First-principles data

With PBEsol, we obtain for YbNbO4 in I41/amd an elastic constant C44 of 20.68 GPa, a Poisson's ratio (Voigt–Reuss–Hill average) of 0.378, a longitudinal wave speed c_L in a polycrystal of 5.490 km/s, a speed of sound (shear waves, polycrystal) of 2.435 km/s and a θ_D from the mean sound velocity of 341.2 K.
With MACE-MPA-0+D3(BJ) (machine-learned potential), we obtain for ordered Ga₀.₈₇₅Al₀.₁₂₅Te₀.₃₇₅Se₀.₆₂₅ in P3m1 an elastic constant C44 of 13.32 GPa and a Poisson's ratio (Voigt–Reuss–Hill average) of 0.265.